We ran r²SCAN+rVV10 on the reaction Sb (adatom) + Ge (top layer) → Sb (top layer) + Ge (adatom) (incorporation of an adatom) on adsorbate-free Ge(001)-(2×1) (slab model with a 2.56 nm² lateral cell) and found that its bond length averaged over the Sb adatom's bonds to the host lattice is 2.68 Å and its mean antimony–host bond length with antimony in the outermost layer is 2.68 Å.
When a neutral Sb atom on As's site in clean GaAs(001)-c(4×4)α surface (slab model with a 1.28 nm² lateral cell) is calculated with r²SCAN+rVV10, the avg. Sb-host bond length (top atomic layer) is 2.67 Å, the mean length of the Sb atom's bonds to the host (in the second atomic layer (a fourfold site)) is 2.64 Å, the mean length of the Sb atom's bonds to the host (in the second atomic layer (a fourfold site next to two anions)) is 2.66 Å, the mean length of the Sb atom's bonds to the host (in the second atomic layer (a threefold site)) is 2.63 Å, the mean length of the Sb atom's bonds to the host (in the second atomic layer (a threefold site next to one anion)) is 2.65 Å and the mean length of the Sb atom's bonds to the host (in the fourth atomic layer) is 2.60 Å.
We ran r²SCAN+rVV10 on a neutral Sb atom on Si's site in clean Si(001)-2×1 (2.36 nm² cell) and found that its avg. Sb-host bond length (top atomic layer) is 2.63 Å, its avg. Sb-host bond length (Sb in atomic layer 2) is 2.59 Å, its mean length of the Sb atom's bonds to the host (in the third atomic layer (between the dimer rows)) is 2.59 Å, its mean length of the Sb atom's bonds to the host (in the third atomic layer (under a dimer row)) is 2.78 Å, its mean length of the Sb atom's bonds to the host (in the fourth atomic layer (between the dimer rows)) is 2.59 Å and its mean length of the Sb atom's bonds to the host (in the fourth atomic layer (under a dimer row)) is 2.56 Å.